Simulation summary

Q: What does DFT-r2SCAN give for O6PbSrTi2 in P4/mmm, tetragonal (+2.4% biaxial strain in the (001) plane)?
A: The cell volume per atom is 12.4 Å3/atom.

Task: estimate the DFT-PBE result for Ge7Si in Amm2, orthorhombic (+1% uniaxial strain along [010]) (remark: without LO-TO splitting).
Answer: highest Γ-point phonon frequency 358 cm^-1